DFT-r2SCAN gives Fe4Ga (I4/m) a formation energy from the elements of -0.04 eV atom⁻¹.
Meep, on PBEsol predicts that hexagonal Al<sub>3</sub>IrSc<sub>3</sub>Si<sub>2</sub> (P-62m) (gap: HSE06) has a mask's best-focus shift between two pitches of 9.4 nm and a photomask dense-line image contrast of 91.8 %.
DFT-r2SCAN predicts that rhombohedral Sn<sub>4</sub>Pd<sub>2</sub>Ni (R-3m) has a K<sub>0</sub> of 106 GPa.
DFT-r2SCAN predicts that orthorhombic NiZr<sub>3</sub>O (Cmcm) has a crystallographic density D<sub>x</sub> of 7.22 g/cm3, an E<sub>hull</sub> (compound itself excluded from the hull) of -25 meV per atom, a cohesive energy E<sub>c</sub> of 6.30 eV atom⁻¹ and a D(E<sub>F</sub>) of 0.63 per eV per atom.
r2SCAN's bands fitted to HSE06's (with spin-orbit coupling) predicts that CaHgO2 (R-3m) (temperature: 300, bands: hse06, carriers: electrons, doping: 19) has an E<sub>g</sub> of the adopted band structure in HSE06 with spin-orbit interaction of 3.70 eV.
DFT-r2SCAN gives Sc4Ga2O (I4/mmm) a r2SCAN electron-phonon resistivity at 300 K in the lowest-resistivity direction, including any SOC correction of 53.84 μΩ-cm.
Boltzmann equation in r2SCAN, with Zn's mass set to 16 gives orthorhombic Zn<sub>3</sub>K<sub>2</sub>SiAs<sub>4</sub> (C222) (temperature: 300, grain: 50, mass of: Zn, mass: 16.0) an orientation-averaged phonon thermal conductivity at 300 K from the Boltzmann transport equation using r²SCAN and a modified mass for one element of 1.88 W m-1 K-1, a largest principal value of the r2SCAN BTE lattice thermal conductivity tensor at 300 K with the mass of one element artificially altered of 2.44 W m-1 K-1, a smallest principal component of the lattice thermal conductivity tensor at 300 K from the Boltzmann transport equation with r²SCAN and a modified mass for one element of 0.77 W m-1 K-1, a ratio of maximum to minimum directional lattice thermal conductivity at 300 K from the Boltzmann transport equation with r2SCAN and an altered atomic mass for one element of 3.14, an isotopically pure average lattice thermal conductivity at 300 K (r2SCAN, BTE, one element's mass changed) of 1.89 W m-1 K-1 and a r²SCAN BTE mode-averaged phonon linewidth normalized by frequency at 300 K with mass substitution on one element of 3.41 %.
r2SCAN, from the Fermi surface gives rhombohedral Sn<sub>2</sub>NaAs<sub>2</sub> (R-3m) a ⟨ħω_p⟩ of 2.68 eV.
DFT-r2SCAN gives rhombohedral ScCuTe<sub>2</sub> (R3m) an atomic volume of 26.4 Å^3/atom.
DFT-r2SCAN gives a (110)-oriented surface of tetragonal AlInCu<sub>2</sub>Se<sub>4</sub> (I-4) a surface formation energy of 0.88 J/m².
r2SCAN+rVV10 gives AlGeSe3 (P-31m) a κ<sub>lat</sub> along the highest-conductivity axis (T = 300 K, r2SCAN+rVV10) of 8.8 W m-1 K-1.
DFT-HSE06 predicts that monoclinic DySCl (P2<sub>1</sub>/c) (remark: 4f levels left out) has a computed E<sub>gap</sub> of 3.67 eV.
r2SCAN with the coupling to phonons gives TiTcB2 (Pnma) an electronic heat capacity coefficient γ<sub>el</sub> (r2SCAN functional) of 5.43 mJ/(mol K²).
DFT-HSE06 predicts that orthorhombic SnZrSe<sub>4</sub> (Imm2) has a computed smallest direct gap of 1.25 eV.
r2SCAN, for the best-conducting or the mean polarisation gives trigonal Sn<sub>4</sub>Zr<sub>8</sub>CN<sub>3</sub> (P-3m1) (remark: above a zero of ε1 at 1.92 eV that is too damped to count) an E<sub>pl</sub> of the lowest plasmon mode (best-conducting or average polarization) of 15.93 eV.
DFT-r2SCAN gives tetragonal SnAg<sub>2</sub>Pd<sub>5</sub> (I4/mmm) a K<sub>0</sub> of 150 GPa.
DFT-r2SCAN gives a (010)-oriented surface of monoclinic Hf<sub>4</sub>Sc<sub>3</sub>N<sub>8</sub> (C2/m) a surface formation energy of 1.38 J/m².
DFT-r2SCAN predicts that trigonal BiGeSbO<sub>6</sub> (P312) has an atomic volume of 12.8 Å^3/atom.
DFT-r2SCAN gives RuHo6O12 (#148) (remark: 4f moments left out; the magnetic order is undecided) a maximum local magnetic moment of 1.11 Bohr magnetons, a volume magnetization μ<sub>0M</sub> of 0.09 T and an energy by which FM order is favored over the best competing order of 1 meV per magnetic atom.
DFT-r2SCAN predicts that tetragonal CrNb<sub>4</sub>Si<sub>3</sub> (I4/mcm) has an energy width of the hyperbolic regime of 0.00 eV, a CIELAB chroma C*<sub>ab</sub> of 4, a CIELAB lightness of 78.7, an a* (+ red, − green) of 2, a CIELAB b* of 3 and a smallest principal value of ħω_p of 1.93 eV.
DFT-r2SCAN gives K2NaInF6 (Fm-3m) a modulus of elasticity in shear of 26 GPa and an E-modulus of 65 GPa.
optB88-vdW gives orthorhombic Co<sub>3</sub>TaSc<sub>2</sub> (Cmmm) a crystallographic density D<sub>x</sub> of 8.34 g/cm3.
DFT-r2SCAN gives RuIr2 (P-3m1) a net magnetic moment μ of 0.00 Bohr magnetons per atom.
DFT-HSE06 gives pseudocubic Si<sub>3</sub>P<sub>4</sub> (P-43m) a κ<sub>L</sub> along the highest-κ<sub>L</sub> direction (BTE, HSE06, 300 K) of 38.56 W m-1 K-1.
DFT-r2SCAN gives tetragonal CoTbC (P4<sub>2</sub>/mmc) an atomic volume of 15.4 Å^3/atom.
DFT-r2SCAN predicts that TmB2C2 (#127) has a formation energy from the elements of -0.53 eV atom⁻¹.
Meep, on r2SCAN gives orthorhombic RuLiO<sub>2</sub> (Pnnm) (gap: HSE06) a mask's best-focus shift between two pitches of 7.6 nm and a photomask dense-line image contrast of 99.4 %.
DFT-r2SCAN gives a (110)-oriented surface of monoclinic TaMgLaSrO<sub>6</sub> (Pc) a surface formation energy of 1.45 J/m².
r2SCAN+rVV10 gives wurtz-stannite CdLi<sub>2</sub>GeO<sub>4</sub> a computed smallest direct gap of 3.22 eV.
r2SCAN, Reuss's bound at 300 K predicts that orthorhombic Sc<sub>3</sub>BiTe<sub>2</sub> (Immm) has a B<sub>R</sub> (300 K, r2SCAN) of 61.2 GPa.
DFT-r2SCAN predicts that monoclinic BiK<sub>5</sub>O<sub>5</sub> (C2) has a net magnetic moment μ of 0.00 Bohr magnetons per atom.
DFT-r2SCAN gives the (110) surface of B33 HfPt (Cmcm) a surface formation energy of 1.98 J/m².